First-principles data

crystal & case & functional & distance between Mn and its 4 nearest P neighbours [Å] & k$_{stretch}$(Mn–P) for the 4 nearest P atoms [eV/Å²] \\
\hline
In1 P1 & Mn-on-In substitution, q = -1, 5 unpaired spins & HSE06 & 2.49 & 4.3 \\